When the initial uptake of bis(ethylbenzene)molybdenum after the inhibitor butylphosphonic acid (100 Pa; a full layer wherever it stays) on adsorbate-free TiN(100) paired with non-crystalline Al$_2$O$_3$ bearing 7.2 OH per square nanometre (precursor at 10 Pa) is calculated with transition-state theory on r²SCAN+rVV10 (no better than guessing on published processes) (remark: this method missed its lab check on sticking probabilities; first steps on ideal surfaces, not a film's selectivity; one patch of a glass that a learned potential made; the slab has a lower form; this approach missed its lab check on selectivity; uptake on TiN(100) is rough), the decimal log of the ratio of uptake rates on TiN(100) and on Al$_2$O$_3$ at 150 °C is -56.7.
We ran ωB97M-V//ωB97X-D3(BJ) on the gas-phase dissociative electron attachment e⁻ + Si(NCO)2 → Si(NCO) + NCO⁻ (remark: not checked against measurements) and found that its thermochemical threshold E$_{th}$(0 K) is 1.30 eV.
When hydrogen interstitial near the heterointerface of an amorphous HfO$_2$ film on amorphous InGaZn$_4$O$_7$ (6.4 Å into the amorphous InGaZn4O7 from interface 2, bonded to 1 O at charge +1, bonded to 1 Ga at charge -1) is calculated with TASK (remark: one site in one model; shallow levels aren't counted), the charge state stable throughout the band gap of amorphous InGaZn$_4$O$_7$ is 1 e.
When a surface Ir atom (bonded to 9 Ir, and to P of the adsorbate; 1.1 Å below the adsorbate-free surface's top heavy atom) beside intact adsorbed PH3 on Ir(111)-(2×2)-O (θ = 1/4, fcc sites) (coverage 0.98 per nm²) is calculated with RPBE ΔSCF on r²SCAN+rVV10 geometries (remark: its lab check passed, but had no case like this; at best metastable, as a reacted form is lower), the Ir 4f7/2 core-level binding energy (CLBE, Fermi-level reference, aligned to one measured peak) is 60.57 eV and the iridium 4f7/2 core-electron binding energy shift (ΔCEBE) from the same level in the substrate is -0.24 eV.